Calculated properties

When titanium rhodium arsenide (TiRhAs) (Pnma) is calculated with LDA, the density is 8.72 g/cm³, the energy above competing phases is -87 meV/atom and the states at Fermi level is 0.17 per eV per atom.

When Dy2Pd2Ge3 (Cmcm) is calculated with r2SCAN, the density is 9.44 g/cm³, the energy above competing phases is -1 meV/atom and the states at Fermi level is 0.43 per eV per atom.

When magnesium indium selenide (Mg₃In₂Se₆) (R3̄m) is calculated with r2SCAN+rVV10, the density is 4.78 g/cm³, the energy above competing phases is 12 meV/atom and the cohesive energy is 3.55 eV/atom.

When TaCo2Al5 (I4/mmm) is calculated with r2SCAN, the density is 6.70 g/cm³, the energy above competing phases is 25 meV/atom, the cohesive energy is 4.84 eV/atom and the states at Fermi level is 0.14 per eV per atom.

We ran r2SCAN on Na₆Si₂Se₇ (C2/c) and found that its density is 3.23 g/cm³, its energy above competing phases is -6 meV/atom and its cohesive energy is 3.34 eV/atom. When Na6Si2Se7 (monoclinic) is measured, the density is 3.24 g/cm³.

When niobium molybdenum boride (Nb₂MoB₂) (P4/mbm) is calculated with r2SCAN, the density is 8.24 g/cm³, the energy above competing phases is -40 meV/atom, the cohesive energy is 6.87 eV/atom and the states at Fermi level is 0.26 per eV per atom.

We ran vdW-DF-cx on Ba₃Bi₂Te₂S₄ (R3̄m) and found that its density is 5.82 g/cm³ and its energy above competing phases is 25 meV/atom.

We ran r2SCANh on Ca7Cu16CrS16 (C2/m) and found that its density is 4.56 g/cm³ and its energy above competing phases is 28 meV/atom.

We ran r2SCAN+rVV10 on InAsSe₃ (Cmc2₁) and found that its density is 5.72 g/cm³, its energy above competing phases is 4 meV/atom and its cohesive energy is 3.15 eV/atom.

When Cu₁₆Cd₇CoSn₈Te₁₆S₁₆ (Fmm2) is calculated with r2SCAN+rVV10, the density is 5.62 g/cm³, the energy above competing phases is 63 meV/atom, the cohesive energy is 3.41 eV/atom and the states at Fermi level is 0.00 per eV per atom.

When IrPt (R-3m) is calculated with r2SCAN, the density is 21.80 g/cm³, the energy above competing phases is 25 meV/atom, the cohesive energy is 6.38 eV/atom and the states at Fermi level is 1.24 per eV per atom.

When intermetallic HfPt₃ (Pmmn) is calculated with r2SCAN, the density is 19.57 g/cm³, the energy above competing phases is 86 meV/atom, the cohesive energy is 6.92 eV/atom and the states at Fermi level is 0.30 per eV per atom.

We ran r2SCAN on sodium silver antimonide (Na₂AgSb) (Cmcm) and found that its density is 4.38 g/cm³, its energy above competing phases is -35 meV/atom and its cohesive energy is 2.34 eV/atom.

We ran r2SCAN+rVV10 on Ba₂GeSe₄ (Pnma) and found that its density is 5.17 g/cm³, its energy above competing phases is 30 meV/atom and its cohesive energy is 4.33 eV/atom.

When hafnium zirconium nitride (Hf₂ZrN₂) (R3̄m) is calculated with LDA, the density is 11.72 g/cm³, the energy above competing phases is 10 meV/atom and the states at Fermi level is 0.35 per eV per atom.

When magnesium cadmium selenide (Mg₂Cd₃Se₅) (I4̄m2) is calculated with r2SCAN+rVV10, the density is 4.73 g/cm³, the energy above competing phases is 12 meV/atom and the cohesive energy is 3.13 eV/atom.

When hafnium zirconium rhenium oxide (Hf₁₄ZrReO₃₂) (P1) is calculated with r2SCAN, the density is 9.90 g/cm³, the energy above competing phases is 42 meV/atom and the cohesive energy is 7.65 eV/atom.

We ran PBEsol on ZrTa3N6 (P21/m) and found that its density is 11.05 g/cm³, its energy above competing phases is 1 meV/atom and its states at Fermi level is 0.19 per eV per atom.

When intermetallic Ti₁₃In₃ (Amm2) is calculated with r2SCAN, the density is 5.50 g/cm³, the energy above competing phases is 53 meV/atom, the cohesive energy is 4.35 eV/atom and the states at Fermi level is 0.75 per eV per atom.

When calcium magnesium nitride (Ca₄MgN) (Cmcm) is calculated with r2SCAN+rVV10, the density is 1.96 g/cm³, the energy above competing phases is 37 meV/atom, the cohesive energy is 3.05 eV/atom and the states at Fermi level is 0.43 per eV per atom.

We ran r2SCAN on nickel titanium silicide (Ni₂TiSi) (Fm3̄m) and found that its density is 6.79 g/cm³, its energy above competing phases is 111 meV/atom, its cohesive energy is 5.29 eV/atom and its states at Fermi level is 0.54 per eV per atom.

When Ca35RuN12Te18 (P1) is calculated with r2SCAN+rVV10, the density is 4.08 g/cm³, the energy above competing phases is 49 meV/atom and the cohesive energy is 4.34 eV/atom.

When praseodymium protactinium oxide (PrPaO₄) (I4₁/amd) is calculated with r2SCAN, the density is 8.71 g/cm³ and the energy above competing phases is 30 meV/atom.

We ran r2SCAN on 1T-MnSe2 (P-3m1) and found that its density is 5.32 g/cm³, its energy above competing phases is -30 meV/atom, its cohesive energy is 3.44 eV/atom and its states at Fermi level is 0.25 per eV per atom.